Simulation summary

compound; system; theory; remark; result
the gas-phase reaction Ni(iPr-fmd)2 → Ni(iPr-fmd) + iPr-fmd; iPr-fmd: N,N'-diisopropylformamidinato; PBE0-D3(BJ); a ground state's spin is unsure; "shortest Ni-N distance to the leaving ligand in the reactant 1.923 Å; longest Ni-N distance to the leaving ligand in the reactant 1.927 Å; total Wiberg-Mayer bond order to the leaving ligand 0.82; Bader charge on the leaving ligand in the reactant -0.48 e; electronic dissociation energy to unrelaxed fragments 399 kJ/mol"
a-SiO₂ (4.1 OH/nm²); "reaction [C2H3O2]* + Ru(dmbd)(CO)3 → [C2H3O2]Ru(dmbd)(CO)2* + CO (Ru(dmbd)(CO)3 = tricarbonyl(2,3-dimethylbutadiene)ruthenium) at a full inhibitor layer of acetic acid (bound by AcOH + OH* → C2H3O2* + H2O; 3.4 per nm²), less one molecule per cell,, 1.45 nm² supercell, gas pressure 10 Pa"; transition-state theory on r2SCAN+rVV10; "not checked against measurements; an unconfirmed saddle; one patch of a glass that a learned potential made; the slab has a lower form; with estimated vibrations"; "Arrhenius activation energy of the reaction from the adsorbed state (250 °C) 1.70 eV; log10 of the prefactor of the reaction from the adsorbed state in s⁻¹ (250 °C) 14.0; log10 of the rate constant of the reaction from the adsorbed state in s⁻¹ (250 °C) -2.4; log10 of the reverse rate constant in s⁻¹ (250 °C) 9.0; log10 of the reaction probability per collision (250 °C) -14.8"
Cs interstitial in a-InGaZnO₄; charge state q = +1, electron chemical potential at midgap, average over the cells' most stable sites; DD-PBE0 on r2SCAN geometries; "not checked against measurements; a learned potential made the glass"; solution energy (against a free Cs atom) -1.79 eV
bare, unpassivated (001) surface of the monoclinic polymorph of HfO₂; "surface O atom (bonded to 2 Hf, and to Mo of the adsorbate; 0.1 Å above the adsorbate-free surface's top heavy atom) beside reacted MoO2Cl2 (split into ClMoO2 (on Hf and O) and Cl (on Hf)), surface concentration Γ = 0.95 nm⁻²"; r2SCAN on r2SCAN+rVV10 geometries; "the surface is metastable, as it has a lower form; other products may be lower"; "Bader charge of O (ground state) -1.21 e; Bader charge of O (with the core hole, counting its charge) -0.77 e"